Calculated properties

clean tantalum (110) surface, ordered monolayer of the phosphonic acid C4H11O3P (R-PO(OH)2 → RPO3H* + ½ H2, R = butyl), surface density 3.72 molecules per nm², 2 in each cell | r2SCAN+rVV10 on rev-vdW-DF2 geometries (remark: this kind of calculation missed its lab check; such changes were mostly too negative) | ΔΦ -2.57 eV
clean copper (100) surface, ordered monolayer of the phosphonic acid C12H27O3P (R-PO(OH)2 → RPO3* + H2, R = dodecyl), surface density 5.26 molecules per nm², 2 in each cell | rev-vdW-DF2 (remark: this kind of calculation missed its lab check; such changes were mostly too negative) | ΔΦ 0.32 eV
bare monoclinic HfO2(-111), ordered monolayer of the thiol C7H8S (R-SH → RS* + H*, R = benzyl, H* on a surface anion), 2.29 molecules per nm², 1 per cell | optB88-vdW on rev-vdW-DF2 geometries (remark: this kind of calculation missed its lab check; such changes were mostly too negative) | work function shift ΔΦ on coating (vacuum-level step, excluding band bending) -0.58 eV
pristine anatase TiO2(101), ordered monolayer of the carboxylic acid C3H6O2 (R-COOH → RCOO* + H*, R = ethyl, H* on a surface anion), surface density 2.58 molecules per nm², 1 in each cell | rev-vdW-DF2 (remark: this kind of calculation missed its lab check; such changes were mostly too negative) | work function shift ΔΦ on coating (vacuum-level step, excluding band bending) -1.56 eV
alpha-phase Al2O3 with a clean exposed (0001) plane, ordered monolayer of the sulfonic acid C10H5F17O3S (R-SO3H → RSO3* + H*, R = 1H,1H,2H,2H-perfluorodecyl, H* on a surface anion), surface density 2.04 molecules per nm², 2 in each cell | BEEF-vdW on rev-vdW-DF2 geometries (remark: this kind of calculation missed its lab check; such changes were mostly too negative; a surface atom has sunk, which raises the work function, and another form may be as low) | work function shift ΔΦ on coating (vacuum-level step, excluding band bending) 0.79 eV
bare W(110), ordered monolayer of the amine C18H39N (R-NH2 → RNH2*, R = octadecyl), 3.54 molecules per nm², 1 per cell | r2SCAN+rVV10 on rev-vdW-DF2 geometries (remark: this kind of calculation missed its lab check; such changes were mostly too negative) | ΔΦ -2.74 eV
bare Ru(0001), ordered monolayer of the phosphonic acid C6H7O3P (R-PO(OH)2 → RPO3H* + ½ H2, R = phenyl), 4.54 molecules per nm², 2 per cell | r2SCAN+rVV10 on rev-vdW-DF2 geometries (remark: this kind of calculation missed its lab check; such changes were mostly too negative) | ΔΦ -2.78 eV
pristine (111) face of Cu2O, ordered monolayer of the thiol C10H5F17S (R-SH → RS* + H*, R = 1H,1H,2H,2H-perfluorodecyl, H* on a surface anion), surface density 2.15 molecules per nm², 2 in each cell | optB88-vdW on rev-vdW-DF2 geometries (remark: this kind of calculation missed its lab check; such changes were mostly too negative; a non-stoichiometric surface may be more stable; includes a rearrangement of the surface) | work function shift ΔΦ on coating (vacuum-level step, excluding band bending) -0.73 eV